Simulation summary

Compound	System	Functional	Remark	Result
amorphous In-Zn oxide (In:Zn = 1:1)	O atom (bonded to 2 In and 2 Zn at 2.01 to 2.36 Å), defect-free, quenched sample 5	LAK on r2SCAN geometries	such values missed their lab check; a learned potential made the glass	electric quadrupole coupling constant C_Q of the O-17 nucleus 2.04 MHz
a-InGaO (In:Ga = 2:1)	O atom (bonded to 3 In; 3.59 Å from the defect) at interstitial H (charge -1; as a hydroxyl; nearest metals In at 2.4 Å, In at 2.5 Å, In at 2.5 Å, In at 2.6 Å and Ga at 3.0 Å)	LAK on r2SCAN geometries	such values missed their lab check; a learned potential made the glass; metals trap two of the electrons, and in HSE06 such forms are almost never as stable as charge +1; includes a lasting rearrangement of the glass; the sign means little, as η is near 1	electric quadrupole coupling constant C_Q of the O-17 nucleus -2.23 MHz
amorphous In-Ga-Zn oxide (In:Ga:Zn = 2:1:3)	O atom (bonded to 2 In and 1 Zn; 3.46 Å from the defect) at an O vacancy holding two H (charge +2; as one H on metal and a hydroxyl; the missing O was bonded to 1 Ga and 3 Zn; nearest metals Zn at 1.9 Å, Zn at 2.0 Å, Zn at 2.3 Å, Ga at 3.1 Å and Zn at 3.4 Å)	HSE06 on r2SCAN geometries	such values missed their lab check; a learned potential made the glass	electric quadrupole coupling constant C_Q of the O-17 nucleus -4.23 MHz
a-InGaO (In:Ga = 1:2)	O atom (bonded to 3 Ga; to 1 In and 3 Ga without the defect; 2.49 Å from the defect) at an O vacancy (charge +2; the missing O was bonded to 1 In and 2 Ga; nearest metals Ga at 2.0 Å, Ga at 2.3 Å, In at 2.5 Å, Ga at 2.9 Å and Ga at 3.1 Å)	r²SCAN	such values missed their lab check; a learned potential made the glass	electric quadrupole coupling constant C_Q of the O-17 nucleus 4.82 MHz; EFG asymmetry parameter η 0.48
amorphous In-Ga-Zn-O (In:Ga:Zn = 1:1:4)	O atom (bonded to 1 In and 3 Zn; 3.93 Å from the defect) at interstitial H (charge -1; as a hydroxyl; nearest metals Zn at 2.4 Å, Ga at 2.6 Å, Zn at 2.6 Å, Ga at 2.7 Å and Zn at 2.8 Å)	LAK on r2SCAN geometries	such values missed their lab check; a learned potential made the glass; the structure isn't a minimum in HSE06; it may ionize in a larger cell; metals trap two of the electrons, and in HSE06 such forms are almost never as stable as charge +1; includes a lasting rearrangement of the glass	electric quadrupole coupling constant C_Q of the O-17 nucleus -1.88 MHz
amorphous In-Ga-Zn-O (In:Ga:Zn = 10:1:1)	O atom (bonded to 3 In and 1 Ga; 2.77 Å from the defect) at an O vacancy holding one H (charge -1; as H on metal; the missing O was bonded to 4 In; nearest metals In at 2.0 Å, In at 2.5 Å, In at 2.5 Å, Ga at 2.7 Å and In at 3.2 Å)	LAK on r2SCAN geometries	such values missed their lab check; a learned potential made the glass; it may ionize in a larger cell; metals trap two of the electrons, and in HSE06 such forms are almost never as stable as charge +1; includes a lasting rearrangement of the glass	electric quadrupole coupling constant C_Q of the O-17 nucleus 4.47 MHz
a-GaZnO (Ga:Zn = 1:1)	O atom (bonded to 1 Ga and 3 Zn; 3.40 Å from the defect) at an O vacancy (charge 0; the missing O was bonded to 4 Zn; nearest metals Zn at 1.8 Å, Zn at 1.8 Å, Zn at 1.9 Å, Zn at 3.0 Å and Ga at 3.3 Å)	HSE06 on r2SCAN geometries	such values missed their lab check; a learned potential made the glass; the sign means little, as η is near 1	electric quadrupole coupling constant C_Q of the O-17 nucleus -2.43 MHz
amorphous In-Ga-Zn oxide (In:Ga:Zn = 3:2:1)	O atom (bonded to 2 In and 1 Ga; 2.71 Å from the defect) at an O vacancy (charge 0; the missing O was bonded to 2 In and 1 Ga; nearest metals In at 1.5 Å, In at 1.8 Å, Ga at 2.2 Å, In at 3.6 Å and Ga at 3.7 Å)	HSE06 on r2SCAN geometries	such values missed their lab check; a learned potential made the glass; the structure isn't a minimum in HSE06	electric quadrupole coupling constant C_Q of the O-17 nucleus 5.56 MHz
amorphous In-Ga-Zn-O (In:Ga:Zn = 3:1:1)	O atom (bonded to 3 In and 1 Zn; 3.34 Å from the defect) at an O vacancy (charge 0; the missing O was bonded to 2 In and 2 Zn; nearest metals Zn at 1.6 Å, Zn at 1.8 Å, In at 1.8 Å, In at 2.5 Å and Zn at 3.7 Å)	r²SCAN	such values missed their lab check; a learned potential made the glass; the sign means little, as η is near 1	electric quadrupole coupling constant C_Q of the O-17 nucleus 1.51 MHz; EFG asymmetry parameter η 0.90
a-InGaO (In:Ga = 1:5)	O atom (bonded to 1 In and 2 Ga; 2.81 Å from the defect) at an O vacancy holding one H (charge -1; as H on metal; the missing O was bonded to 1 In and 2 Ga; nearest metals In at 1.8 Å, Ga at 2.0 Å, Ga at 2.2 Å, Ga at 3.3 Å and Ga at 3.5 Å)	LAK on r2SCAN geometries	such values missed their lab check; a learned potential made the glass; metals trap two of the electrons, and in HSE06 such forms are almost never as stable as charge +1	electric quadrupole coupling constant C_Q of the O-17 nucleus 4.26 MHz
amorphous Ga-Zn oxide (Ga:Zn = 5:1)	O atom (bonded to 2 Ga and 2 Zn; to 1 Ga and 2 Zn without the defect; 3.89 Å from the defect) at an O vacancy holding two H (charge +2; as one H on metal and a hydroxyl; the missing O was bonded to 3 Ga; nearest metals Ga at 1.6 Å, Ga at 2.6 Å, Ga at 3.0 Å, Ga at 3.3 Å and Ga at 3.3 Å)	r²SCAN	such values missed their lab check; a learned potential made the glass	electric quadrupole coupling constant C_Q of the O-17 nucleus 4.83 MHz; EFG asymmetry parameter η 0.24
a-InZnO (In:Zn = 5:1)	O atom (bonded to 4 In at 2.08 to 2.26 Å), defect-free, quenched sample 7	r2SCAN with semicore states	such values missed their lab check; a learned potential made the glass	electric quadrupole coupling constant C_Q of the O-17 nucleus -2.22 MHz
amorphous In-Ga-Zn-O (In:Ga:Zn = 5:1:6)	O atom (bonded to 1 Ga and 2 Zn at 1.81 to 1.94 Å), defect-free, quenched sample 6	r2SCAN with semicore states	such values missed their lab check; a learned potential made the glass	electric quadrupole coupling constant C_Q of the O-17 nucleus 3.92 MHz
amorphous In-Ga-Zn-O (In:Ga:Zn = 1:3:2)	O atom (bonded to 1 In, 1 Ga and 1 Zn at 1.83 to 2.17 Å), defect-free, quenched sample 6	r2SCAN with semicore states	such values missed their lab check; a learned potential made the glass	electric quadrupole coupling constant C_Q of the O-17 nucleus 5.34 MHz
amorphous In-Ga-Zn-O (In:Ga:Zn = 2:1:2)	O atom (bonded to 1 In, 1 Ga and 1 Zn; to 2 In, 1 Ga and 1 Zn without the defect; 2.29 Å from the defect) at an O vacancy (charge +2; the missing O was bonded to 2 In, 1 Ga and 1 Zn; nearest metals Zn at 2.0 Å, Ga at 2.5 Å, In at 2.6 Å, In at 2.7 Å and Ga at 2.8 Å)	HSE06 on r2SCAN geometries	such values missed their lab check; a learned potential made the glass	electric quadrupole coupling constant C_Q of the O-17 nucleus 4.37 MHz
a-GaZnO (Ga:Zn = 1:2)	O atom (bonded to 2 Ga and 1 Zn; 2.78 Å from the defect) at an O vacancy (charge 0; the missing O was bonded to 1 Ga and 3 Zn; nearest metals Zn at 1.7 Å, Zn at 1.8 Å, Zn at 1.9 Å, Ga at 3.0 Å and Zn at 3.2 Å)	r²SCAN	such values missed their lab check; a learned potential made the glass; includes a lasting rearrangement of the glass; the sign means little, as η is near 1	electric quadrupole coupling constant C_Q of the O-17 nucleus 5.17 MHz; EFG asymmetry parameter η 0.93
a-InZnO (In:Zn = 2:1)	O atom (bonded to 2 In and 1 Zn; to 2 In and 2 Zn without the defect; 2.65 Å from the defect) at interstitial H (charge +1; as a hydroxyl; nearest metals Zn at 2.5 Å, In at 2.6 Å, In at 2.7 Å, In at 3.1 Å and Zn at 3.1 Å)	r²SCAN	such values missed their lab check; a learned potential made the glass; includes a lasting rearrangement of the glass	electric quadrupole coupling constant C_Q of the O-17 nucleus 5.97 MHz; EFG asymmetry parameter η 0.58
amorphous In-Ga-Zn-O (In:Ga:Zn = 1:4:1)	O atom (bonded to 1 In and 2 Ga; 3.57 Å from the defect) at interstitial H (charge -1; as a hydroxyl; nearest metals Zn at 2.4 Å, Ga at 2.5 Å, Zn at 2.6 Å, Ga at 2.6 Å and In at 3.1 Å)	HSE06 on r2SCAN geometries	such values missed their lab check; a learned potential made the glass; metals trap two of the electrons, and in HSE06 such forms are almost never as stable as charge +1; includes a lasting rearrangement of the glass	electric quadrupole coupling constant C_Q of the O-17 nucleus 3.26 MHz
a-GaZnO (Ga:Zn = 2:1)	O atom (bonded to 1 Ga and 2 Zn; 3.02 Å from the defect) at an O vacancy (charge +2; the missing O was bonded to 3 Ga and 1 Zn; nearest metals Ga at 2.4 Å, Ga at 2.4 Å, Ga at 2.5 Å, Zn at 2.7 Å and Zn at 3.0 Å)	HSE06 on r2SCAN geometries	such values missed their lab check; a learned potential made the glass; includes a lasting rearrangement of the glass	electric quadrupole coupling constant C_Q of the O-17 nucleus 5.55 MHz
a-InZnO (In:Zn = 1:5)	O atom (bonded to 1 In and 3 Zn; 2.96 Å from the defect) at an O vacancy (charge 0; the missing O was bonded to 2 In and 2 Zn; nearest metals In at 1.7 Å, Zn at 1.9 Å, Zn at 2.1 Å, In at 2.9 Å and Zn at 3.2 Å)	HSE06 on r2SCAN geometries	such values missed their lab check; a learned potential made the glass; it may ionize in a larger cell	electric quadrupole coupling constant C_Q of the O-17 nucleus -3.49 MHz
a-InGaO (In:Ga = 3:1)	O atom (bonded to 2 In and 1 Ga; 3.60 Å from the defect) at an O vacancy (charge +2; the missing O was bonded to 3 In and 1 Ga; nearest metals In at 2.1 Å, In at 2.2 Å, In at 2.6 Å, Ga at 2.6 Å and In at 3.6 Å)	HSE06 on r2SCAN geometries	such values missed their lab check; a learned potential made the glass	electric quadrupole coupling constant C_Q of the O-17 nucleus 4.01 MHz
a-InGaZnO₄ (cooling rate 3 K/ps)	O atom (bonded to 2 In, 1 Ga and 1 Zn; 2.67 Å from the defect) at an O vacancy with one H 2.3 Å away (charge -1; as H on metal; the missing O was bonded to 2 In and 1 Ga; the metals nearest to the vacant site are Ga at 1.4 Å, In at 1.8 Å, In at 2.2 Å, Ga at 3.3 Å and Zn at 3.5 Å)	r²SCAN	such values missed their lab check; a learned potential made the glass; metals trap two of the electrons, and in HSE06 such forms are almost never as stable as charge +1	electric quadrupole coupling constant C_Q of the O-17 nucleus -3.44 MHz; EFG asymmetry parameter η 0.45
amorphous In-Ga-Zn-O (In:Ga:Zn = 2:3:1)	O atom (bonded to 1 In, 1 Ga and 1 Zn at 1.82 to 2.09 Å), defect-free, quenched sample 5	r2SCAN with semicore states	such values missed their lab check; a learned potential made the glass	electric quadrupole coupling constant C_Q of the O-17 nucleus 5.36 MHz
amorphous In-Ga-Zn-O (In:Ga:Zn = 1:3:6)	O atom (bonded to 4 Zn; to 5 Zn without the defect; 1.67 Å from the defect) at an O vacancy (charge +2; the missing O was bonded to 1 In and 3 Zn; nearest metals Zn at 2.0 Å, Zn at 2.0 Å, In at 2.4 Å, Zn at 2.5 Å and Zn at 2.9 Å)	LAK on r2SCAN geometries	such values missed their lab check; a learned potential made the glass	electric quadrupole coupling constant C_Q of the O-17 nucleus -2.51 MHz